Si(001)/SiO<sub>2</sub> system, Si dangling bond (backed by three Si, a centre of the Pb family) near the interface, 0.9 Å into the Si from interface 1, total charge +1, reaction: Si-H + H on an anion → bare Si + H2 by HISS (remark: one path at one site in one model; the H2 is bound to the site; may include a change elsewhere in the stack; the reactants have a lower arrangement; the same calculation in HSE06 missed its lab check) → forward barrier 1.14 eV, reaction energy (final less initial state) 0.57 eV